Simulation summary

With an optimally tuned hybrid with spin-orbit coupling, we obtain for RbBrO3 (space group No. 160) a calculated bandgap of 6.8 eV.
Calculations on Zr2GeSiTe2 (space group No. 115) with r2SCAN+rVV10 yield a calculated bandgap of 0.0 eV.
With hybrid DFT (HSE06), we obtain for CdSiSe2S (space group No. 136) a calculated bandgap of 3.2 eV.
With hybrid DFT (HSE06), we obtain for rhombohedral Cr2Se3 (space group No. 148) a calculated bandgap of 0.0 eV.